crystal & system & method & ρ(300 K) [μΩ-cm] & observed \\
\hline
face-centered cubic Ir & -3% biaxial strain in the (001) plane & GGA-PBEsol & 3.9 & unstrained Ir (Fm-3m): resistivity 5.3 μΩ cm (293 K) \\